{"formula": "RhW", "sg": "Pmma", "xc": "r2SCAN", "remark": "without LO-TO splitting", "highest-frequency Γ mode without LO–TO splitting [cm⁻¹]": 220}